| compound | symmetry | case | functional | work function [eV] |
|---|---|---|---|---|
| MnCo4Pd | P2/m | (110) surface, 4.4 Å film | HSE06 | 4.16 |